DFT results

We ran ωB97X-D3(BJ) on the reactant-side complex (gas-phase protolysis, Mo(NH2)2Cl2 + NH3 → Mo(NH2)3Cl + HCl) (S = 1) and found that its H-Cl distance (bond that the reaction forms) is 2.85 Å and its H-Cl Mayer bond order (bond that the reaction forms) is 0.00. We ran ωB97X-D3(BJ) on the transition state of the gas-phase protolysis SnCl2 + CH3SH → Sn(CH3S)Cl + HCl (singlet path) and found that its H-Cl distance (forming bond) is 1.40 Å and its H-Cl Mayer bond order (forming bond) is 0.69.